Simulation summary

5-layer stack of BN in Ab Ba Cb Ba Ab stacking, bottom-up stacking notation, uppercase anions by rev-vdW-DF2 with spin-orbit coupling (remark: not checked against measurements) => VBM energy at K with the top-side vacuum level set to zero -5.950 eV, layer 1 contribution to the VBM (layers counted from the bottom) 0.00 %, layer 2 contribution to the VBM (layers counted from the bottom) 0.00 %, layer 3 contribution to the VBM (layers counted from the bottom) 100 %, layer 4 contribution to the VBM (layers counted from the bottom) 0.00 %, layer 5 contribution to the VBM (layers counted from the bottom) 0.00 %
a parallel bilayer of PtS2 in AbC AbC stacking, sites lettered from the bottom, anions in capitals by optB86b-vdW (remark: not checked against measurements) => VBM relative to the vacuum level above -5.810 eV, CBM energy referenced to the top-surface vacuum level -4.939 eV
MoS2(bottom)/WS2(middle)/MoS2(top) trilayer in AbA BaB AbA registry, sites labeled bottom to top, uppercase for anions and lowercase for cations, strained to the same lattice parameter by r²SCAN+rVV10 (remark: not checked against measurements) => VBM at Γ relative to the vacuum level above -5.496 eV, layer 1 contribution to the VBM (layers counted from the bottom) 18 %, layer 2 contribution to the VBM (layers counted from the bottom) 65 %, layer 3 contribution to the VBM (layers counted from the bottom) 18 %, EC(K) − E_vac,top -4.387 eV, layer-projected weight of the conduction band minimum (CBM) on layer 1 from the bottom 50 %
monolayer GeS (SnS type), optimized from a polar starting geometry by DFT (LDA) (remark: not checked against measurements) => VBM relative to the vacuum level above -4.680 eV, CBM energy referenced to the top-surface vacuum level -3.514 eV
α-In2Se3-structured Ga2S3 single layer, εxx = εyy = -1%, geometry optimized from a polar structure, bottom metal CN = 4, top metal CN = 6 by DFT (PBEsol) (remark: not checked against measurements) => VBM relative to the vacuum level above -6.712 eV, CBM energy referenced to the top-surface vacuum level -4.993 eV
two-layer WSe2/WSSe heterostack (bottom to top: WSe2, then Se-W-S, on sites AbA BaB), sites labeled bottom to top, uppercase for anions and lowercase for cations, strained to the same lattice parameter by optB86b-vdW (remark: not checked against measurements) => VBM relative to the vacuum level above -5.835 eV, CBM energy referenced to the top-surface vacuum level -4.520 eV
bilayer of α-In2Se3-type Ga2Se3 (fourfold side down) on α-In2Se3-type Ga2Se3 (fourfold side up) in AcBbA CbBaC stacking, bottom-up stacking notation, uppercase anions by optB86b-vdW (remark: not checked against measurements) => VBM relative to the vacuum level above -6.134 eV, CBM energy referenced to the top-surface vacuum level -5.403 eV
4-monolayer-thick WS2 film stacked AbA/BcB/CbC/BcB from bottom to top, bottom-up stacking notation, uppercase anions by HSE06 on r²SCAN+rVV10 geometries (remark: not checked against measurements) => VBM at Γ relative to the vacuum level above -5.568 eV, layer 1 contribution to the VBM (layers counted from the bottom) 10 %, layer 2 contribution to the VBM (layers counted from the bottom) 40 %, layer 3 contribution to the VBM (layers counted from the bottom) 40 %, layer 4 contribution to the VBM (layers counted from the bottom) 10 %, EC(K) − E_vac,top -3.850 eV
a 3-layer stack of MoS2 in AbA CaC AbA stacking, sites lettered from the bottom, anions in capitals by optB86b-vdW (remark: not checked against measurements) => VBM relative to the vacuum level above -5.598 eV, CBM energy referenced to the top-surface vacuum level -4.491 eV
GaS/CuInP2S6 heterostructure (monolayer on polar monolayer), polar layer strained into a √3×√3 on 1×1 coincidence cell at 30° rotation, with both its copper side and its dipole facing GaS by r²SCAN+rVV10 (remark: not checked against measurements) => valence band maximum relative to the vacuum above (at Γ in the supercell's folded zone) -6.075 eV, layer 1 contribution to the VBM (layers counted from the bottom) 100 %, layer 2 contribution to the VBM (layers counted from the bottom) 0.00 %, conduction band edge Ec at the supercell Γ point with respect to the vacuum above the slab -4.086 eV, layer-projected weight of the conduction band minimum (CBM) on layer 1 from the bottom 94 %, layer-projected weight of the conduction band minimum (CBM) on layer 2 from the bottom 6 %
MoSe2 (bottom)/WSSe (top) bilayer with stacking sequence AbA BcB and Se-W-S planes in ascending order, sites labeled bottom to top, uppercase for anions and lowercase for cations, strained to the same lattice parameter by HSE06 on r²SCAN+rVV10 geometries (remark: not checked against measurements) => VBM at Γ relative to the vacuum level above -6.072 eV, layer 1 contribution to the VBM (layers counted from the bottom) 14 %, layer 2 contribution to the VBM (layers counted from the bottom) 86 %, conduction band edge Ec at 0.55 of the Γ–K distance from the zone center, relative to the vacuum level on the upper side -4.389 eV, layer-projected weight of the conduction band minimum (CBM) on layer 1 from the bottom 87 %, layer-projected weight of the conduction band minimum (CBM) on layer 2 from the bottom 13 %
a parallel bilayer of MgCl2 on H-MoTe2 in AbA BcA stacking, sites lettered from the bottom, anions in capitals, strained to a common lattice by rev-vdW-DF2 (remark: not checked against measurements) => VBM relative to the vacuum level above -4.957 eV, CBM energy referenced to the top-surface vacuum level -3.888 eV
3-layer stack of InSe in AbbA BaaB AbbA stacking, bottom-up stacking notation, uppercase anions by optB86b-vdW (remark: not checked against measurements) => VBM relative to the vacuum level above -5.708 eV, CBM energy referenced to the top-surface vacuum level -4.878 eV
bilayer of H-WSTe (Te-W-S from the bottom) on MoSe2 in AbA BcB stacking, sites labeled bottom to top, uppercase for anions and lowercase for cations, strained to the same lattice parameter by DFT (LDA) (remark: not checked against measurements) => VBM relative to the vacuum level above -6.045 eV, CBM energy referenced to the top-surface vacuum level -5.289 eV
monolayer SnSe2 on a polar monolayer of CuInP2Se6, √3×√3 on 1×1 cells, rotated by 30°, the polar layer strained to fit, the polar layer's dipole towards SnSe2, which lies on its side with the Cu by HSE06 on r²SCAN+rVV10 geometries (remark: not checked against measurements) => valence band maximum relative to the vacuum above (at K in the supercell's folded zone) -6.286 eV, layer 1 contribution to the VBM (layers counted from the bottom) 98 %, layer 2 contribution to the VBM (layers counted from the bottom) 2 %, conduction band minimum relative to the vacuum above (at M in the supercell's folded zone) -5.031 eV, layer-projected weight of the conduction band minimum (CBM) on layer 1 from the bottom 4 %, layer-projected weight of the conduction band minimum (CBM) on layer 2 from the bottom 96 %
vertical heterostructure of one ZrS2 monolayer on one polar α-In2Se3-type Ga2Se3 monolayer, 1×1/1×1 stacking, polar layer strained to match, polarization pointing toward ZrS2 on its tetrahedral side by rev-vdW-DF2 (remark: not checked against measurements; rough, as the gap is nearly or fully closed) => VBM relative to the vacuum level above -5.476 eV, CBM energy referenced to the top-surface vacuum level -5.534 eV